DFT results

DFT-PBEsol predicts that Sr2BiSbO6 (R-3, #148) has a θD^el of 338.3 K. DFT-PBEsol gives Au2CdSnSeTe3 (Cm, #8) a θD^el of 144.4 K. DFT-PBEsol gives the sodium palladium platinum hydride Na4PdPtH4 (Cmmm, #65) a θD^el of 254.4 K. DFT-HSE06 predicts that LaYGa2 intermetallic (P4/mmm, #123) has a θD^el of 274.2 K.